Simulation summary

Formula, Space group, Method, Result
Na2Cr2SnSe6, C2/m, r2SCAN, electron mass (at 4° from a) 0.88 m_e; electron mass (along b) 1.1 m_e; electron mass (at 4° from the normal to the ab plane) 4.7 m_e
Ca2Pd3O8, C2/m, r2SCAN, electron mass (along b) 1.2 m_e; electron mass (at 7° from a) 2.4 m_e; electron mass (at 7° from the normal to the ab plane) 7.5 m_e
C8H9NO9Zn, P-1, r²SCAN+rVV10, electron mass (at 11° from [1−10]) 4.9 m_e; electron mass (at 14° from [110]) 33 m_e
NaLi2RhH6, P-3m1, r2SCAN, electron mass (in the ab plane) 0.51 m_e; electron mass (along c) 0.70 m_e
Li2CdCoF6, R3, r²SCAN+U, electron mass (in the ab plane) 0.58 m_e; electron mass (along c) 0.57 m_e
BaCeAuSe3, Cmcm, r²SCAN+rVV10, electron mass (along a) 0.98 m_e; electron mass (along b) 1.9 m_e; electron mass (along c) 2.8 m_e
NiSn(BO3)2, R-3, r²SCAN+U, electron mass (in the ab plane) 0.52 m_e; electron mass (along c) 1.1 m_e
Ca2ThPuN4, P2/m, r2SCAN, electron mass (along b) 5.8 m_e; electron mass (at 8° from [10−1]) 30 m_e; electron mass (at 9° from [101]) 34 m_e
Li4ZrIrO6, C2, r2SCAN, electron mass (at 4° from [101]) 5.7 m_e; electron mass (along b) 7.0 m_e; electron mass (at 4° from [10−1]) 22 m_e
Al2S3, Fddd, r2SCAN, electron mass (along a) 0.45 m_e; electron mass (along b) 0.45 m_e; electron mass (along c) 1.1 m_e
MnNbO4, P2/c, r²SCAN+U, electron mass (at 20° from [10−1]) 0.96 m_e; electron mass (at 23° from the normal to the bc plane) 1.9 m_e; electron mass (along b) 2.0 m_e
RbTlPb2F6, Amm2, r2SCAN, electron mass (along a) 0.51 m_e; electron mass (along c) 0.84 m_e; electron mass (along b) 1.1 m_e
C18H12, P21/c, r²SCAN+rVV10, electron mass (along b) 1.6 m_e; electron mass (along a) 5.1 m_e
C14H15O22S4Sc3, P-1, r²SCAN+rVV10, electron mass (at 16° from the normal to the ab plane) 1.8 m_e; electron mass (at 9° from a) 11 m_e; electron mass (normal to the ac plane) 31 m_e
C8H8Cl2CoN2S2, C2/c, r²SCAN+rVV10, electron mass (at 12° from the normal to the bc plane) 1.6 m_e; electron mass (at 12° from c) 5.9 m_e; electron mass (along b) 21 m_e
CsVMoO6, P3, r2SCAN, electron mass (in the ab plane) 2.1 m_e
α-VO(TeO3), -, r²SCAN+U, electron mass (at 32° from c) 2.0 m_e; electron mass (along b) 3.3 m_e; electron mass (at 32° from the normal to the bc plane) 7.3 m_e
CsAsS, C2/m, r²SCAN+rVV10, electron mass (along b) 0.15 m_e; electron mass (at 4° from [101]) 0.79 m_e; electron mass (at 23° from [10−1]) 4.0 m_e
BaH2Te2O8, P21/c, r2SCAN, electron mass (at 16° from the normal to the bc plane) 0.50 m_e; electron mass (across that direction) 0.63 m_e
CrTiSnO6, P42nm, r²SCAN+U, electron mass (in the ab plane) 6.5 m_e; electron mass (along c) 11 m_e
Na6CdO4, P42/nmc, r2SCAN, electron mass (in the ab plane) 0.35 m_e; electron mass (along c) 0.37 m_e
BaGeO3, P-1, r2SCAN, electron mass (at 10° from b) 0.40 m_e; electron mass (at 10° from the normal to the bc plane) 0.48 m_e; electron mass (at 3° from the normal to the ab plane) 0.51 m_e
SbBO3, P-1, r²SCAN+rVV10, electron mass (at 16° from [11−1]) 0.82 m_e; electron mass (at 21° from [1−10]) 1.1 m_e; electron mass (at 4° from [011]) 2.9 m_e
ThZrN2Te, P21/m, r2SCAN, electron mass (at 10° from c) 0.67 m_e; electron mass (along b) 1.0 m_e; electron mass (at 10° from the normal to the bc plane) 2.1 m_e
RbHfH2Cl8, P-1, r²SCAN+rVV10, electron mass (along a) 6.2 m_e; electron mass (at 17° from b) 28 m_e
K4CaSi3O9, Ama2, r2SCAN, electron mass (along c) 0.49 m_e; electron mass (along b) 0.49 m_e; electron mass (along a) 0.50 m_e
Ba6Sc2W3O18, R-3m, r2SCAN, electron mass (in the ab plane) 1.3 m_e
Ca3PdSb2, Pnma, r²SCAN+rVV10, electron mass (along c) 0.53 m_e; electron mass (along b) 0.61 m_e; electron mass (along a) 0.73 m_e
Cs2PbHgO4, C2, r2SCAN, electron mass (at 6° from the normal to the ab plane) 0.43 m_e; electron mass (along b) 0.75 m_e; electron mass (at 6° from a) 0.77 m_e
FrBa2Zn2F9, R3m, r2SCAN, electron mass (in the ab plane) 0.46 m_e; electron mass (along c) 0.50 m_e
Tl3Ba2PaO6, C2/m, r2SCAN, electron mass (at 10° from a) 0.32 m_e; electron mass (at 10° from the normal to the ab plane) 1.1 m_e; electron mass (along b) 1.5 m_e
C12H12N10O10S2Zn, P-1, r²SCAN+rVV10, electron mass (at 6° from b) 2.2 m_e; electron mass (at 16° from [1−11]) 12 m_e; electron mass (at 23° from the normal to the bc plane) 24 m_e